Calculations on a neutral Sn-site vacancy (V_Sn) (site 1 of 4) in Sn₄Ge₄SeTe₇ (P1) (supercell of 32 atoms) with DFT-PBEsol yield a calculated largest energy gap near the Fermi level of 0.330 eV and a calculated E_LUMO − E_HOMO of 0.000 eV.